Simulation summary

Crystal & Symmetry & System & Method & Remark & Result & measured \\
\hline
ruthenium iridium oxide RuIrO$_{4}$ & Cmmm & (010) surface, 12.6 Å film & r2SCAN & - & mean NN distance 1.945 Å; z$_{max}$ − z$_{min}$ of the slab's atomic positions 12.04 Å; shortest nearest-neighbor distance 1.880 Å & - \\
hafnium titanium silicide HfTiSi$_{4}$ & Amm2 & (010) surface, 7.2 Å film & RPBE & - & electron work function 4.43 eV & - \\
ZrHfSi$_{2}$O$_{8}$ & I$\bar{4}$ & - & PBE & - & mean atomic volume 10.0 Å³ per atom & - \\
Pt2In3Al & Cmmm & - & PBEsol & - & lowest zone-center optical phonon frequency (negative if imaginary) 47.78 1/cm & - \\
GaIn$_{3}$Sb$_{3}$P & Pm & - & PBEsol & - & mean nearest-neighbour (NN) distance of antimony for a coordination number of 4 2.760 Å; mean nearest-neighbour (NN) distance of phosphorus for a coordination number of 4 2.581 Å & - \\
In2Ga2Se3Te & P3m1 & Bi substituting for Te, 1 in 4 & RPBE & doubtful: the moment doesn't fit the electron count, so bands are partly filled on this k-mesh & net spin magnetisation per cell 0.667 Bohr magnetons; max. atomic spin moment m$_{s}$ 0.135 Bohr magnetons & - \\
Ga$_{3}$SeS$_{2}$ & C2/m & 2D form, 2 layers & PBE+D3(BJ) & - & cleavage energy E$_{cl}$ 0.30 J m-2 & - \\
strontium cobalt germanide SrCo$_{2}$Ge$_{2}$ & I4/mmm & (101) surface, 7.5 Å film & PBE & doubtful & N(E) within ~0.2 eV of E$_{F}$ 0.453 states/eV per atom & - \\
wurtzite aluminum arsenide (10$\bar{1}$0) & P6$_{3}$mc & 3.5 Å film & LDA & - & computed E$_{g}$ (direct) 2.266 eV & bulk AlAs (F-43m): smallest direct gap 3.02 eV (300 K) \\
lithium calcium nitride LiCaN & Pnma & neutral vacant Ca site (Va$_{\mathrm{Ca}}$), 24-atom cell & WC & - & computed largest energy gap near the Fermi level 1.125 eV; computed ε(lowest unoccupied) − ε(highest occupied) 0.000 eV & - \\
intermetallic Fe$_{4}$CoNi$_{3}$ & Cmmm & neutral antisite Ni on the Fe sublattice (Ni$_{\mathrm{Fe}}$), 32-atom cell & PBE & - & N(E) within ~0.4 eV of E$_{F}$ 0.904 states/eV per atom; spin polarisation of the electronic states near the Fermi level -46.24 %; net spin magnetisation per cell 53.8 Bohr magnetons; max. atomic spin moment m$_{s}$ 2.695 Bohr magnetons & - \\
HfGeSi4N8 & I-4 & - & mBJ & - & CBM effective mass 0.49 m0 & - \\
Ti$_{2}$Zr$_{2}$TeSe$_{7}$ & - & 2D form & LDA & - & mixing enthalpy ΔH$_{mix}$ with respect to ZrTiSe$_{4}$ and ZrTiTe$_{4}$ in the same 2D structure -4.325 meV atom⁻¹ & - \\
zinc cadmium oxide Zn$_{2}$CdO$_{3}$ & Cmc2$_{1}$ & (100) surface, 5.1 Å film & BLYP+D3(BJ) & - & ionisation energy 5.94 eV & - \\
Sc$_{4}$C$_{3}$N & Pm$\bar{3}$m & - & MACE-MPA-0 (machine-learned potential) & - & transverse acoustic velocity v$_{T}$ in polycrystalline form 4.511 km/s; Debye temperature (elastic) 643.6 K & - \\
RuNiSi2 & Pmn21 & - & PBE & - & bulk modulus B$_{0}$ 194 GPa & - \\
Cr2BrCl5 & - & sheet & PBE & doubtful: it includes the strain energy of another functional's geometry & formation energy from the elements -1.14 eV/atom & - \\
GeMg$_{2}$Se$_{3}$ (11$\bar{2}$0) & P$\bar{3}$m1 & 3.9 Å film & rev-vdW-DF2 & - & electron affinity (EA) 3.76 eV & - \\
intermetallic SrCaCd$_{2}$ & Fm$\bar{3}$m & - & MACE-MPA-0 (machine-learned potential) & - & transverse acoustic velocity v$_{T}$ in polycrystalline form 1.858 km/s; Debye temperature (elastic) 194.5 K & - \\
AlTa$_{6}$SiC$_{4}$ & P$\bar{6}$m2 & neutral vacant Ta site (Va$_{\mathrm{Ta}}$) (site 3 of 3), 48-atom cell, from the pure elements & r2SCAN+rVV10 & doubtful: it includes the strain energy of another functional's geometry & E$_{form}$ 4.16 eV & - \\
tetragonal hafnia & - & - & PBE & - & a-axis lattice constant 3.589 Å; cell parameter along the c axis 5.229 Å; calculated density 10.38 g/cm^3; mean NN distance 2.064 Å; mean nearest-neighbour (NN) distance of hafnium for a coordination number of 4 2.064 Å & HfO2 (phase not stated): density 10.108 g/cm³ (X-ray diffraction) \\
intermetallic WRe & Cmmm & - & LDA & - & N(E) within ~0.4 eV of E$_{F}$ 0.829 states/eV per atom & - \\
magnesium tin bromide Mg$_{2}$SnBr$_{6}$ & C2/m & - & PET-OMat-S+D3(BJ) (machine-learned potential) & - & formation energy from the elements -1.52 eV/atom & - \\
L10 NiZn & P4/mmm & - & PBEsol & - & N(E) within ~0.2 eV of E$_{F}$ 0.312 states/eV per atom; average v$_{F}$ 7.235 10⁵ m/s & - \\